DFT results

compound & system & theory & remark & E$_{int}$ at R = 1.5 Å [eV] & E$_{int}$ at R = 1.6 Å [eV] & E$_{int}$ at R = 1.8 Å [eV] & E$_{int}$ at R = 2 Å [eV] \\
\hline
an isolated pair of neutral C and Sr atoms & lowest electronic state found, relative to the separate atoms & scalar-relativistic r2SCAN & not checked against measurements & 2.691 & 1.201 & -0.604 & -1.756 \\